Simulation summary

PBEsol+D3 run on Mg₂CdZnTe₄ in P-4m2, tetragonal finished: average volume per atom = 31.2 Å^3/atom
SevenNet-l3i5 (machine-learned potential) run on Mo2Cr2C3 in C2/m, -0.75% uniaxial strain along [010] finished: average volume per atom = 10.9 Å^3/atom
LDA run on TiV₃In₂Ge₂ in P3m1, trigonal finished: average volume per atom = 16.8 Å^3/atom
r²SCAN run on BaSnBi₂ in Cmcm, orthorhombic, biaxial ε∥ = +1%, (100) plane finished: average volume per atom = 35.5 Å^3/atom